Simulation summary

HSE06 predicts that a N$_\text{C}$-O$_\text{i}$ pair in 4H-CSi (ground-state structure at each charge state q) (remark: not checked against measurements) has a relaxation volume at charge -1, Fermi level at the top of the valence band of 7.1 Å^3, a V$_{rel}$ (q = -1, E$_F$ = CBM) of 6.7 Å^3, a dE_f/dε_∥ ((001) biaxial strain, tension positive, charge state -1, E$_F$ = E$_{VBM}$) of -166 meV/%, a lowest slope of formation energy vs. tensile strain among defect orientations, uniaxial stress along [100], charge -1, Fermi level at the valence band maximum of -69 meV/% and an upper limit over orientations of the formation energy vs. tensile strain slope, uniaxial stress along [100], charge -1, Fermi energy at the valence band edge of -64 meV/%.